{"formula": "gas-phase electron-impact dissociative ionization Ga(OH) + e⁻ → Ga⁺ + OH + 2e⁻", "xc": "ωB97M-V//ωB97X-D3(BJ)", "remark": "not checked against measurements", "E_th (thermochemical, 0 K) [eV]": 10.57}